Calculated properties

rock-salt NbC (Fm-3m, No. 225) | DFT-PBE (remark: without LO-TO splitting) | highest-frequency Γ mode without LO–TO splitting 521 cm-1; vs lab value: zone-centre TO phonon = 17 THz (zone-centre optical mode, TO and LO not distinguished)
ReVS3Se (P3m1, No. 156), in the SnReS3Se lattice | r2SCAN+rVV10 | DOS within ~0.4 eV of E_F 0.380 states/eV per atom | spin polarization ratio near the Fermi energy 37.49 % | maximum local spin moment 1.268 Bohr magnetons
SnMgO2 (P4/nmm, No. 129) | PBE0@PBE | calculated band gap E_g 3.54 eV
Al3P2As (P3m1, No. 156), -1.5% uniaxial deformation along [0001] | GFN1-xTB (tight binding) (remark: without LO-TO splitting) | highest-frequency Γ mode without LO–TO splitting 426 cm-1
Zr2SnBaO6 (Pmm2, No. 25), ε_biax = -2.4% in the (010) plane | DFT-PBE | a 4.098 Å | cell parameter along the b axis 8.553 Å | length of lattice vector c 4.175 Å | crystal density 6.065 g/cc | mean distance to the closest neighbouring atom 2.164 Å | smallest first-neighbour distance of tin 2.379 Å
Ba2H3NO6 (P-62m, No. 189) | PBE+D4 (remark: doubtful) | hole effective mass (harmonic mean over directions) 1.494 m_e
anatase-type SnO2, ε_biax = +1.2% in the (001) plane | DFT-PBEsol (remark: doubtful) | hole effective mass (harmonic mean over directions) 2.832 m_e
Mg4SSeTe2 (P-42m, No. 111), ε_biax = +1% in the (001) plane | DFT-PBEsol | frequency of the lowest Γ-point optical mode (negative values denote imaginary frequencies) 55.33 cm-1 | average ε_∞ 5.150 | directionally averaged long-wavelength refractive index 2.269
Pt2SnS6, sheet | DFT-PBE | valence band maximum below the vacuum level 6.18 eV
AlScBi2O6 (P4/mmm, No. 123) | CHGNet 0.3.0 (machine-learned potential) | volume 12.2 A^3/atom
IrRh (P4/mmm) | vdW-DF-cx | volume 13.9 A^3/atom
NbY3O7 (Cmcm, No. 63) | DFT-PBE | crystal density 5.363 g/cc | mean distance to the closest neighbouring atom 2.096 Å | a 10.59 Å | cell parameter along the b axis 7.351 Å | length of lattice vector c 7.504 Å | mean first-shell distance ⟨R⟩ for the Y site 2.354 Å